Calculated properties

Task: estimate the r2SCAN result for Zn5Co10Mo2Ta2Sc (space group I4/mmm).
Answer: ρ 9.80 g/cm3, energy above the lowest-energy combination of other phases 35 meV atom⁻¹, cohesion energy 4.41 eV atom⁻¹ and N(EF) 0.30 per eV per atom